Computed values

Calculations on Ga–As bond cleavage in Ga(OH)2(H2O)-AsH2 (a cluster model of GaAs) by HF in aqueous solution (6 extra explicit H2O, [etchant] = 1 M, incoming ligand coordinates to the metal first) with ωB97M-V/C-PCM//B3LYP-D4 (remark: this method missed its lab check; the change with temperature is unreliable; the metal has fewer neighbors than in many solids, so may react far more easily than its film; the metal may hold too few waters; ωB97M-V's barriers on metals are below measured ones) yield a per-bond log10 TST rate (rate in s⁻¹) for 1 M etchant at T = 80 °C of -0.9.

With binary-encounter-Bethe (BEB) theory on G0W0 levels//ωB97X-D3(BJ), we obtain for gaseous TaCl3(OtBu) (name: (tert-butoxo)trichlorotantalum) (remark: not checked against measurements) a maximum total EI cross section of 27.9 Å² and an electron energy at the ionization cross section maximum of 72 eV.